When AcTiAsO2 in No. 63 is calculated with DFT (r2SCAN), the computed E_gap with SO coupling is 0.00 eV. When YPb2 in No. 63 is calculated with DFT (r2SCAN), the elastic modulus c11 is 95.1 GPa, the elastic modulus c12 is 33.5 GPa, the elastic modulus c13 is 53.3 GPa, the elastic modulus c22 is 80.3 GPa, the elastic modulus c23 is 34.2 GPa and the elastic modulus c33 is 98.5 GPa. When SrCeAsP in R3m is calculated with hybrid DFT (HSE06), the computed bandgap energy is 1.1 eV. We ran DFT (r2SCAN) on SrPdP in No. 198 and found that its Pd 4d orbital occupancy per atom is 9.3, its normalized first moment of the occupied Pd 4d projected density of states about E_F is -3.57 eV, its P 3p orbital occupancy per atom is 4.2 and its normalized first moment of the occupied P 3p projected density of states about E_F is -3.29 eV. We ran DFT (r2SCAN) on Y2TiNi3Ge4 in No. 115 and found that its plasma energy ħω_p is 3.17 eV, its rms band velocity at the Fermi level is 3.88 ×10⁵ m/s, its interconnect figure of merit ρλ is 21.9 ×10⁻¹⁶ Ω m², its lowest plasma frequency ω_p is 1.06 eV, its highest plasma frequency ω_p in any direction is 3.81 eV and its ρ_0λ along the best axis is 15.4 ×10⁻¹⁶ Ω m². When AgTiPS5 in No. 2 is calculated with r2SCAN+rVV10, the occupied S 3p band centre relative to the VBM is -2.79 eV. When Li4RuPdGa2 in No. 115 is calculated with DFT (r2SCAN), the V/N is 13 Å³ per atom. We ran DFT (r2SCAN) on NiIr3 in No. 12 and found that its formation energy is 0.0 eV per atom.